Compound & System & Theory & Average Born effective charge of Y [e] & Average Born effective charge of Hf [e] & Average Born effective charge of O [e] & Average Born effective charge of H [e] \\
\hline
P42/nmc-phase HfO$_2$ whose cation sites are 3.12% Y and whose anion sites are 1.56% H & cell and ions relaxed to zero stress, single Hf$_{31}$YO$_{63}$H SQS cell & r2SCAN+rVV10 & 3.87 & 5.26 & -2.64 & -0.94 \\